Computed values

GaNi6Ti in P4/mmm, applied [100]–[001] shear of +5.4% / HLE17 / calculated band gap 0.00 eV
NbO2 in I41/amd, -3% equibiaxial strain in (001) / PBEsol / calculated band gap 0.00 eV [experiment: unstrained NbO2 (I41/a): band gap = 0.88 eV]
ordered PBr1.5I1.5 in P-6, at a pressure of 3 GPa / r²SCAN+rVV10 / density of states within about 0.2 eV of the Fermi level 0.923 states/eV per atom
MnCuRbTe2 in I-4m2 / HSE06 / net moment 1.00 μB per atom
Y2La4Ge3Se3 in P-1 / PET-OMAD-S (machine-learned potential) / elastic Debye temperature 217.7 K
Fe5BGe2 in I4/mcm, +1% equibiaxial strain in (100) / PBEsol / net moment 1.18 μB per atom
Ta2TiMoSi4 in Pmm2, +1% uniaxial strain along [010], other dimensions held / TM / calculated band gap 0.00 eV
C34H28N4 in C2/m / MACE-MPA-0+D3(BJ) (machine-learned potential) / lowest optical phonon at the zone centre (negative if imaginary) 44.23 cm⁻¹
NiIrGe2Si2 in R-3m / MACE-MPA-0 (machine-learned potential) / volume 15.6 Å³ per atom
Mn4RhPt in F-43m / PBEsol (remark: not the ground state) / net moment 0.67 μB per atom
ScNaAsH in P63mc / PBEsol / elastic constant C13 25.39 GPa / elastic constant C33 49.15 GPa / elastic constant C44 28.02 GPa / Poisson's ratio (Hill average) 0.285 / longitudinal speed of sound in a polycrystal 4.856 km/s / transverse speed of sound in a polycrystal 2.661 km/s
Fe5B2Si in I4/mcm, uniaxial strain ε = +1.6% along [100] / PBEsol / volume 9.4 Å³ per atom